Computed values

crystal & symmetry & case & functional & remark & result \\
\hline
Cd$_2$ZnSeTe$_2$ & P3m1 & neutral zinc monovacancy, 24-atom cell, from the pure elements & PBE+D4 & - & defect formation energy 2.17 eV \\
ScNbSi2 & Pmc21 & - & MACE-MPA-0 (machine-learned potential) & - & bulk modulus B 153 GPa \\
PbCdTe$_2$ & R3m & - & PBE+D3(BJ) & - & conduction-band effective mass 0.26 m0 \\
geversite (platinum diantimonide) & - & (001)-oriented surface, 9.8 Å film & r2SCAN meta-GGA & doubtful: it includes the strain energy of another functional's geometry & γ$_{surf}$ 0.80 J/m^2 \\